Calculated properties

We ran r²SCAN+rVV10 on non-crystalline La0.54Zr0.46O1.73 (remark: a learned potential made the glass) and found that its mass density ρm is 5.904 g/cc, its modulus of elasticity is 102 GPa, its ⟨CN_cation⟩ is 6.58, its mean bond distance is 2.328 angstrom and its ΔEf is -3.72 eV atom⁻¹.
When amorphous Co81B10Mo9 is calculated with r2SCAN meta-GGA (remark: a learned potential made the glass), the mass density ρm is 8.845 g/cc, the mean coordination is 12.4, the mean bond distance is 2.491 angstrom and the ΔEf is 0.120 eV atom⁻¹.
When a-Co0.59B0.3Zr0.11 is calculated with r2SCAN meta-GGA (remark: a learned potential made the glass), the mass density ρm is 7.723 g/cc, the mean coordination is 11.7, the mean bond distance is 2.430 angstrom and the ΔEf is -0.142 eV atom⁻¹.
When amorphous Co73Ni15P12 is calculated with r2SCAN meta-GGA (remark: a learned potential made the glass), the mass density ρm is 8.413 g/cc, the mean coordination is 12.1, the mean bond distance is 2.483 angstrom and the ΔEf is -0.0183 eV atom⁻¹.
When amorphous Si40Al31Hf29 oxynitride with 39% N is calculated with r²SCAN+rVV10 (remark: a learned potential made the glass), the mass density ρm is 5.287 g/cc, the modulus of elasticity is 163 GPa, the ⟨CN_cation⟩ is 4.70, the mean bond distance is 1.898 angstrom and the ΔEf is -2.45 eV atom⁻¹.
We ran a learned potential on non-crystalline Se0.543Te0.267Ge0.19 and found that its ρ_mass is 4.489 g/cc, its number density n is 29.79 atoms/nm³ and its mean coordination number ⟨r⟩ is 2.404.
We ran r2SCAN meta-GGA on a-Ni0.83Si0.17 (remark: a learned potential made the glass) and found that its mass density ρm is 8.269 g/cc, its mean coordination is 12.2, its mean bond distance is 2.463 angstrom and its ΔEf is -0.172 eV atom⁻¹.
We ran r²SCAN+rVV10 on non-crystalline Te0.66As0.34 (remark: a learned potential made the glass) and found that its mass density ρm is 5.462 g/cc, its modulus of elasticity is 19.7 GPa, its mean coordination is 2.44, its mean bond distance is 2.688 angstrom and its ΔEf is 0.120 eV atom⁻¹.
When non-crystalline Ni-B (40 at.% B, balance Ni) is calculated with r2SCAN meta-GGA (remark: a learned potential made the glass), the mass density ρm is 7.593 g/cc, the mean coordination is 11.3, the mean bond distance is 2.280 angstrom and the ΔEf is -0.165 eV atom⁻¹.
When non-crystalline silicon lanthanum oxynitride (La/(Si+La) = 0.35, N/(N+O) = 0.43) is calculated with r²SCAN+rVV10 (remark: a learned potential made the glass), the mass density ρm is 4.345 g/cc, the modulus of elasticity is 105 GPa, the ⟨CN_cation⟩ is 5.01, the mean bond distance is 2.099 angstrom and the ΔEf is -2.43 eV atom⁻¹.
When non-crystalline Te0.64Ga0.3As0.06 is calculated with r²SCAN+rVV10 (remark: a learned potential made the glass), the mass density ρm is 5.379 g/cc, the modulus of elasticity is 26.3 GPa, the mean coordination is 3.01, the mean bond distance is 2.673 angstrom and the ΔEf is -0.194 eV atom⁻¹.
We ran r²SCAN+rVV10 on non-crystalline Se0.75Sb0.18Ga0.07 (remark: a learned potential made the glass) and found that its mass density ρm is 4.748 g/cc, its modulus of elasticity is 16.5 GPa, its mean bond distance is 2.513 angstrom and its ΔEf is -0.143 eV atom⁻¹.
We ran r²SCAN+rVV10 on amorphous In77Ga23 oxide (remark: a learned potential made the glass) and found that its mass density ρm is 6.605 g/cc, its modulus of elasticity is 107 GPa, its ⟨CN_cation⟩ is 5.45, its mean bond distance is 2.113 angstrom and its ΔEf is -1.83 eV atom⁻¹.
We ran r²SCAN+rVV10 on amorphous Hf79Si13Al8 oxide (remark: a learned potential made the glass) and found that its mass density ρm is 8.080 g/cc, its modulus of elasticity is 123 GPa, its ⟨CN_cation⟩ is 5.89, its mean bond distance is 2.047 angstrom and its ΔEf is -3.56 eV atom⁻¹.
We ran r²SCAN+rVV10 on non-crystalline Si0.66Mg0.26La0.08O1.7 (remark: a learned potential made the glass) and found that its mass density ρm is 2.922 g/cc, its modulus of elasticity is 79.2 GPa, its ⟨CN_cation⟩ is 4.44, its mean bond distance is 1.853 angstrom and its ΔEf is -3.05 eV atom⁻¹.
We ran r²SCAN+rVV10 on non-crystalline Te0.4Se0.34As0.26 (remark: a learned potential made the glass) and found that its mass density ρm is 5.029 g/cc, its modulus of elasticity is 16.8 GPa, its mean coordination is 2.34, its mean bond distance is 2.583 angstrom and its ΔEf is 0.0513 eV atom⁻¹.